DFT results

Formula	Space group	Method	Remark	Bulk ballistic conductance per area at 300 K (along [010]) [×10¹⁵ S/m²]
OsAl	Pm-3m, cubic	r2SCAN	not checked against measurements	1.26